First-principles data

At the r2SCAN+rVV10 level, a neutral Hg-site vacancy in SnHgAg₂Te₄ (space group I-42m) (at the Hg-rich extreme) shows a formation energy of 1.16 eV.